DFT results

AsSeI (#11) by r²SCAN+D3(BJ) → mean distance from the I site to its 3 nearest neighbours 3.068 Å